Simulation summary

DFT-PBE run on NaNdS2 (R-3m), -1% biaxial strain in the (0001) plane (remark: without LO-TO splitting) finished: highest Γ-point phonon frequency = 248 cm⁻¹
TPSS run on Ag1 Na1 Sn1 (P6₃/mmc) finished: mean density of states in a window of roughly ±0.2 eV centred on E_F = 0.385 states/eV per atom
DFT-PBE run on Co4Ti4Si7 (I4/mmm) finished: formation energy = -0.8 eV per atom
DFT (LDA) run on K4ZnPAs (R3m) finished: calculated lowest direct band-gap energy E_dir = 0.970 eV
DFT-PBE run on Be2 C1 Ca1 S1 (P3m1) finished: low-frequency dielectric constant = 15
WC run on As1 Cu1 F3 Li4 (P6/mmm), at 4.5 GPa finished: calculated energy gap = 0.0 eV
PBE+D3(BJ) run on ZrTe2 (P-3m1), on the lattice of TiTe2 finished: mean nearest-neighbour distance = 2.838 Å, average Zr-site bond length (6 nearest neighbors) = 2.838 Å
DFT-PBEsol run on B2 LuAg finished: V/N = 22 Å^3/atom